| crystal | symmetry | functional | remark | formation energy per atom [eV/atom] |
|---|---|---|---|---|
| TaRuO4 | I4_1md, tetragonal | r²SCAN | - | -2.22 |
| FeNi4Pt4 | I4/mmm | PET-OMat-S (machine-learned potential) | - | -0.15 |
| BaInSnH | P3m1 | TPSS | - | -0.49 |
| Zr3Pd4SbPAs2 | Fmm2, orthorhombic | rSCAN | doubtful: it includes the strain energy of another functional's geometry | -0.80 |
| AlGa5P2As4 | C2/m | r²SCAN | - | -0.07 |
| Hf4TiSSe9 | Cm, monoclinic | LDA | doubtful: it includes the strain energy of another functional's geometry | -1.30 |
| Ti5Mo3Al4N4 | P3m1, trigonal | rMS-RPBEl | doubtful: it includes the strain energy of another functional's geometry | -0.76 |
| LuLi2Ag3 | P-3m1, trigonal | r²SCAN | - | -0.16 |